First-principles data

FeIr5Ti4 (P4/mmm, #123) by DFT-r2SCAN -> wavelength (dip in reflectance) 670 nm, reflectance (dip in reflectance) 48 %